Task: estimate the HSE result for the H–H complex (Hᵢ–Hᵢ) in β-Si₃N₄ in P6₃/m, #176 (charge -1, spin 1/2, about Cs symmetry, nucleus: N with 3 Si at 1.71 to 1.75 Å, 1.75 Å from the atom with the most spin, mean of 2 alike, the lower in isotropic coupling's size of 2 such) (remark: this charge is never the stable one).
Answer: smallest-magnitude principal value of the ¹⁴N hyperfine tensor 10.1 MHz, ¹⁴N principal hyperfine coupling constant (middle by magnitude) 10.2 MHz, largest-magnitude principal value of the ¹⁴N hyperfine tensor 13.6 MHz and core-polarization correction to the ¹⁴N Fermi-contact hyperfine coupling -0.62 MHz